DFT results

According to PBE+U, BeFe2O4 in Fd-3m has a density of 4.57 g/cm³.